DFT results

| compound | functional | remark | net Bader charge on the adsorbate [e] | work function change on adsorption (one adsorbate per 0.85 nm²) [eV] | highest harmonic wavenumber of the adsorbate [cm-1] |
|---|---|---|---|---|---|
| c-C(CH₃)N(CH₃)SiHN(CH₃)/Ni(111) | rev-vdW-DF2 | some starts fell apart, so it may be short-lived | 0.23 | -1.68 | 3027 |